crystal	symmetry	system	theory	remark	result
Ba$_{4}$Ir$_{3}$O$_{10}$(010)	Cmce	O termination above Ba and Ir	r2SCAN meta-GGA	-	outward displacement of the outermost O atoms relative to the slab centre -0.03 Å
Ta$_{x}$Nb$_{1-x}$ON (x = 0.25)	P2$_{1}$/c	disordered solid solution	r2SCAN meta-GGA	-	heat of formation -2.04 eV/atom
In$_{4}$Sn$_{3}$O$_{12}$(20$\bar{1}$)	P1	O termination above O and O, from the bulk band edges	HSE06 hybrid DFT	-	CBM depth below vacuum 5.24 eV
InNbO$_{4}$(010)	P2/c	2 O termination above In, from the bulk band edges	r2SCAN meta-GGA	-	E$_{vac}$ − E$_{VBM}$ 7.20 eV
MnFeAl$_{2}$(001)	Pmmm	Mn termination above Al	r2SCAN meta-GGA	-	vacuum work function 4.19 eV
BaBi$_{2}$O$_{4}$	C2/m	O interstitial ($\mathrm{O_{i}}$)	HSE06 hybrid DFT	further charges may be stable	charge-state transition level (0/−1) referenced to the VBM 2.06 eV; charge-state transition level (0/−1) under the CBM 1.66 eV; charge-state transition level (−1/−2) referenced to the VBM 2.12 eV; charge-state transition level (−1/−2) under the CBM 1.60 eV
Ba$_{3}$Al$_{3}$As$_{5}$	R$\bar{3}$c	As antisite on the Al site (AsAl), Wyck. 36f, x/a = 0.03, y/b = 0.48, z/c = 0.05	DD-RSH-CAM	further charges may be stable	charge-state transition level (+2/0) referenced to the VBM 0.35 eV; charge-state transition level (+2/0) under the CBM 1.74 eV; charge-state transition level (0/−1) referenced to the VBM 1.41 eV; charge-state transition level (0/−1) under the CBM 0.69 eV; charge-state transition level (−1/−2) referenced to the VBM 1.41 eV; charge-state transition level (−1/−2) under the CBM 0.69 eV
B2 ScMg(111)	-	a half-occupied layer of Mg termination above Sc	r2SCAN meta-GGA	-	vacuum work function 3.21 eV
α-Al2O3	R-3c	S on O's site	r2SCAN with HSE06 band edges	further charges may be stable	emission linewidth at 300 K for electron capture by the +1 charge state 0.74 eV
Tb3Si2S8I	C2/c	(110) surface, ending in I over Tb, from the bulk band edges	r2SCAN meta-GGA	4f levels left out	E$_{vac}$ − E$_{VBM}$ 6.62 eV
maricite-type AgMgVO$_{4}$(100)	-	a half-occupied layer of Mg termination above 3 O, from the bulk band edges	HSE06 hybrid DFT	-	E$_{vac}$ − E$_{VBM}$ 6.35 eV
As$_{2}$O$_{5}$	P2$_{1}$2$_{1}$2$_{1}$	O interstitial ($\mathrm{O_{i}}$)	HSE06 hybrid DFT	further charges may be stable	charge-state transition level (0/−1) referenced to the VBM 3.19 eV; charge-state transition level (0/−1) under the CBM 0.58 eV
ordered Hf$_{0.5}$Zr$_{0.5}$O$_{2}$	Pc	complex formed by an O vacancy defect and a N substitutional on O (VO–NO), chemically ordered alloy	HSE06 hybrid DFT	a level of N_O–v_O may be missing	net magnetic moment of the defect with charge +3 0 Bohr magnetons; net magnetic moment of the defect with charge +1 0 Bohr magnetons; net magnetic moment of the defect with charge 0 1 Bohr magnetons; net magnetic moment of the defect with charge -1 0 Bohr magnetons; net magnetic moment of the defect with charge -2 1 Bohr magnetons; net magnetic moment of the defect with charge -3 0 Bohr magnetons
ScPdSi(001)	Pnma	Pd termination above Si	r2SCAN meta-GGA	-	E$_{surf}$ 1.86 J/m^2
L12 Fe3Ga	Pm-3m	(100) surface, ending in 2 Fe over FeGa	r2SCAN meta-GGA	-	vacuum work function 4.62 eV
YCo$_{2}$In(100)	Pmma	a half-occupied layer of Co termination above YCoIn	r2SCAN meta-GGA	-	vacuum work function 3.87 eV